rev-vdW-DF2 run on In3GaP2Sb2 (No. 160), (0001) in-plane biaxial strain of +3.6% finished: density of states N(E) averaged over approximately EF ± 0.2 eV = 0.060 states/eV per atom, E_strained − E_unstrained = 23.09 meV atom⁻¹, mean in-plane normal stress in the tension-positive convention = 3.198 GPa
mBEEF run on Hf2WGa3 (No. 166), using the Hf2WAl3 cell parameters finished: density of states N(E) averaged over approximately EF ± 0.2 eV = 0.519 states/eV per atom
r²SCAN run on TiRuAl (No. 63) finished: density of states N(E) averaged over approximately EF ± 0.2 eV = 0.590 states/eV per atom, free-carrier plasma energy averaged over all directions = 4.440 eV, product of resistivity and electron mean free path, averaged over directions = 12.10 10⁻¹⁶ Ω m²
HSE06 run on AgTi4 (No. 139), +3% shear, axes [100] and [001] finished: density of states N(E) averaged over approximately EF ± 0.2 eV = 0.858 states/eV per atom, E_strained − E_unstrained = 4.531 meV atom⁻¹, shear stress τ = 2.748 GPa